DFT results

- one F atom on free-standing graphene with a trivacancy, at the transition state for passing through: r²SCAN+rVV10 (remark: within the noise) fixed-sheet ν̃_harm of the 3rd highest guest mode 62 cm^-1
- the reaction Rh(MeCp)(chd)(g) + 53/2 N2O(g) → Rh(s) + 12 CO2(g) + 5 H2(g) + 53/2 N2(g) + 5/2 H2O(g), chd: 1,3-cyclohexadiene: RPBE//rev-vdW-DF2 (remark: this method missed its lab check, putting depositions too far uphill) electronic energy of reaction -63.38 eV, Gibbs free energy change at 200 °C for gaseous reactants and products each at 1 bar -78.14 eV, Gibbs free energy change at 300 °C for gaseous reactants and products each at 1 bar -80.79 eV, Gibbs free energy change at 400 °C for gaseous reactants and products each at 1 bar -83.49 eV
- near-interface Si dangling bond (three N neighbours) with an extra S, Si3N4 on polar-face GaN, 1.0 Å into the amorphous Si3N4 from interface 2, the N face, (000-1), of GaN against Si3N4: HISS (remark: one site in one model; a metastable level in HSE06; a lower structure may be missing; the passivant also bonds to other atoms; its rebonding leaves an atom further out short of a bond; involves a charge at which the stack's own anions bond to each other; the same calculation in HSE06 missed its lab check) thermodynamic charge transition level ε(+1/0) referenced to the GaN valence band maximum 3.06 eV
- gas-phase reaction Ga(Me-amd)3 + H2O → Ga(OH)(Me-amd)2 + HMe-amd, Me-amd: N,N'-dimethylacetamidinato: ωB97M-V//PBE0-D3(BJ) (remark: not checked against measurements; the saddle lies below the separated products; the reactants first form a complex; the barrier from the reactants' complex may be much higher) GTS − ΣG(separated reactants) at 298 K and 1 bar, one step 7 kJ mol⁻¹, GTS − ΣG(separated reactants) at 500 K and 1 bar, one step 44 kJ mol⁻¹, GTS − ΣG(separated reactants) at 700 K and 1 bar, one step 80 kJ mol⁻¹
- a-In-Hf-Zn-O (In:Hf:Zn = 3:1:2) containing an H_i defect, mean over samples: DD-PBE0 + transition-state theory with r²SCAN prefactors (remark: a learned potential made the glass; the activation energy is too high, to judge by measurements on In-Ga-Zn oxides) log10 defect diffusivity (cm²/s), 100 °C, EF at conduction band minimum, trapping at q = -1 -21.0, log10 defect diffusivity (cm²/s), 200 °C, EF at conduction band minimum, trapping at q = -1 -16.8, log10 defect diffusivity (cm²/s), 300 °C, EF at conduction band minimum, trapping at q = -1 -14.1, log10 defect diffusivity (cm²/s), 400 °C, EF at conduction band minimum, trapping at q = -1 -12.2
- reaction MoH2Cp2* → MoH2(Cp)* + (Cp)* on Si-terminated tetragonal MoSi2(112) precovered with 7.3 H per nm², 1.65 nm² cell: optB88-vdW//rev-vdW-DF2 (remark: the same calculation in rev-vdW-DF2 missed its lab check on clean surfaces' barriers; the surface itself rearranges; the layer rearranges into a higher form than its reference, and a lower one may exist; DFT didn't follow the whole path) forward activation barrier from the adsorbed reactant 2.28 eV, ETS relative to the gas-phase reactant 0.83 eV
- a-In–Ga–Zn–O with cation ratio In:Ga:Zn = 1:2:1, O atom (bonded to 2 In and 1 Ga at 1.94 to 2.09 Å), defect-free, quenched sample 5: r2SCAN (remark: such values missed their lab check; a learned potential made the glass) ¹⁷O quadrupolar coupling constant C_Q 5.65 MHz, asymmetry parameter of the nuclear quadrupole interaction 0.34
- amorphous In-Ga-Zn oxide (In:Ga:Zn = 4:1:1), O atom (bonded to 4 In; 3.70 Å from the defect) at interstitial H (charge +1; as a hydroxyl; nearest metals In at 2.6 Å, In at 2.7 Å, In at 2.7 Å, In at 3.0 Å and In at 3.1 Å): r2SCAN (remark: not checked against measurements; a learned potential made the glass; without the cell's charged background, about 0.2 eV higher per unit of positive charge; with the core hole its sign may differ) initial-state O 1s core-level shift (CLS) from the mean O binding energy in the defect-free film 0.14 eV, initial-state ΔBE(O 1s) vs. the same atom without the defect 0.08 eV
- interstitial H near the interface of nitrided SiO2 on 4H-SiC(11-20), 0.2 Å into the 4H-SiC from interface 1, bonded to 1 N at charge +1, bonded to 1 Si at charge -1: HSE06 (remark: one site in one model; a metastable level; this method missed its lab check; includes rebonding) ε_vert(0 → -1) − E_VBM of 4H-SiC 3.01 eV, E(q = -1, geometry of q = 0) − E(q = -1, relaxed geometry) 1.81 eV, ε_vert(-1 → 0) − E_VBM of 4H-SiC 0.12 eV, E(q = 0, geometry of q = -1) − E(q = 0, relaxed geometry) 1.07 eV, mass-weighted structural difference between the equilibrium geometries in charge states 0 and -1 2.2 amu^½ Å
- cubic triniobium aluminide (Nb3Al) (space group Pm-3n), unsupported (110) film with a thickness of 1.01 nm, made, 11 atomic layers, both faces Nb-terminated and cut 0.92 Å above the next Al layer: r2SCAN (remark: this method missed its lab check on elements' work functions; magnetic here, unlike the bulk, perhaps spuriously) WF 3.50 eV
- t-Hf0.5Zr0.5O2 (space group P42/nmc) with 1.56% of the anion sites occupied by Se, stress-free, one quasi-random Hf16Zr16O63Se cell: r²SCAN+rVV10 (remark: not checked against measurements; the tetragonal cell is distorted, and is tetragonal only on average) BH 170 GPa, Hill-averaged shear modulus 43 GPa
- Mn on the Ni site at the (011) twin boundary in MnP-type NiSi, 3.01 solute atoms per nm²: r²SCAN + Landauer transport (remark: this method missed its lab check on pure metals' clean boundaries; the functionals differ widely on the added resistance; what a magnetic solute adds depends strongly on the functional; the functionals differ on the solute's moment; may not be converged) spin-up RA product 4.57 fΩ m², spin-down RA product 4.11 fΩ m²